Calculations on Ti3Rh6In2Sn [Immm] with MACE-MPA-0 (machine-learned potential) yield a VRH shear modulus G of 73.13 GPa, a polycrystalline Young's modulus (Hill) of 193.2 GPa, a Poisson's ratio (Voigt–Reuss–Hill average) of 0.321, a polycrystalline P-wave velocity of 5.348 km/s, a transverse acoustic velocity vT in polycrystalline form of 2.747 km/s and a Debye temperature from elastic constants of 364.7 K.
With GW (G₀W₀@PBEsol), we obtain for WMoAs₂Br₂ [P3m1, No. 156] (+2% biaxial strain in the (0001) plane, other dimensions held) a calculated minimum direct band gap of 1.189 eV.
Calculations on MgHgGe₂P₄ [I4̄, No. 82] (+2.4% uniaxial strain along [001]) with SevenNet-0+D3(BJ) (machine-learned potential) yield a V/N of 22.1 Å³/atom.
With r²SCAN, we obtain for CsAuSe₂ [P4/mbm, No. 127] (at 1 GPa) an electron band mass of 0.54 m_e.
Calculations on Si5Ge3C2 [Cm] with SOGGA yield a density of states within about 0.2 eV of the Fermi energy of 0.073 states/eV per atom.
With GGA-PBEsol, we obtain for Gd2Ni8PbGe [Immm] a V/N of 14.5 Å³/atom.
With GGA-PBEsol, we obtain for Ti₅WCu₄ [P4/mmm, No. 123] (on the lattice of Ti5WRu4) a total magnetic moment per atom of 0.27 μB per atom.
With MACE-MPA-0 (machine-learned potential), we obtain for TaW₆Al [P4/mmm, No. 123] a V/N of 16.1 Å³/atom.
With HSE12, we obtain for Ca₅MgTe₅S [Cm, No. 8] (-0.75% biaxial strain in the (100) plane) a calculated minimum direct band gap of 3.174 eV.
Calculations on α-quartz GeO2 [P3121] (-3% uniaxial strain along [0001]) with AM05 yield an electron band mass of 0.43 m_e.
Calculations on BaHfV₂O₈ [P3̄m1, No. 164] with optPBE-vdW yield a V/N of 16.9 Å³/atom.
Calculations on C₈H₁₈N₄O₆ [P2₁/c, No. 14] with N12 yield a hole effective mass mh* harmonically averaged over directions of 7.208 m_e.